Calculated properties

DFT (LDA) run on orthorhombic La2Pt3AgGe4 [C222], Sb(Ge) defect (site 3 of 3), 1/12 substitution finished: average DOS within approximately ±0.4 eV of the Fermi level = 0.446 states/eV per atom
DFT-r2SCAN run on tetragonal Pt6PdAl [P4/mmm], neutral Pt(Al) defect, simulation box of 32 atoms finished: average DOS within approximately ±0.4 eV of the Fermi level = 0.989 states/eV per atom
r2SCAN+rVV10 run on monoclinic Rh7Pt5 [C2/m], Au(Pt) defect (next to 3 Pt and 9 Rh), 6.67% Au substitution finished: average DOS within approximately ±0.4 eV of the Fermi level = 1.504 states/eV per atom
DFT-PBEsol run on tetragonal Hf3S [I-4] finished: average DOS within approximately ±0.4 eV of the Fermi level = 0.685 states/eV per atom
N12 run on Y4PdAg2Ga [R-3m] finished: average DOS within approximately ±0.4 eV of the Fermi level = 0.703 states/eV per atom
PBEsol+SOC run on Au3Cu [Pm-3m] finished: average DOS within approximately ±0.4 eV of the Fermi level = 0.286 states/eV per atom
GFN1-xTB (tight binding) run on NbW3S7Se [Cm] finished: average DOS within approximately ±0.4 eV of the Fermi level = 0.398 states/eV per atom
SOGGA run on cubic La6Sn2NO [Fm-3m] finished: average DOS within approximately ±0.4 eV of the Fermi level = 0.776 states/eV per atom
SCAN run on hexagonal ordered Sn0.5Si0.25Ge0.25 [P63mc] finished: average DOS within approximately ±0.4 eV of the Fermi level = 0.037 states/eV per atom
DFT-r2SCAN run on Ti5InGa2 [I4/mcm], neutral In-on-Ti antisite (11-fold site), 32-atom cell finished: average DOS within approximately ±0.4 eV of the Fermi level = 1.058 states/eV per atom
vdW-DF3-opt2 run on Ba5As2 [P-1], neutral Ba vacancy (3-fold site), 28-atom cell finished: average DOS within approximately ±0.4 eV of the Fermi level = 0.951 states/eV per atom
vdW-DF-cx run on rhombohedral PbSnRu2O6 [R3], vanadium incorporated on the Ru sublattice (site 1 of 2), 1/6 substitution finished: average DOS within approximately ±0.4 eV of the Fermi level = 0.546 states/eV per atom, degree of spin polarisation around EF = -25.78 %, net μ_spin per cell = 3.901 Bohr magnetons, maximum local spin moment = 0.747 Bohr magnetons
HSEsol run on rhombohedral Zr2V3Ir [R-3m] finished: average DOS within approximately ±0.4 eV of the Fermi level = 0.443 states/eV per atom
DFT-PBEsol run on triclinic Y6SbP2S3 [P-1], C(S) defect (site 2 of 2), 1/9 substitution finished: average DOS within approximately ±0.4 eV of the Fermi level = 0.276 states/eV per atom
vdW-DF2 run on khatyrkite (Al2Cu), Nb(Cu) defect, 12.5% Nb substitution finished: average DOS within approximately ±0.4 eV of the Fermi level = 0.388 states/eV per atom
r2SCAN+SOC run on monoclinic La5Sn2O12 [C2/m], Tl(Sn) defect, 1/4 substitution finished: average DOS within approximately ±0.4 eV of the Fermi level = 0.890 states/eV per atom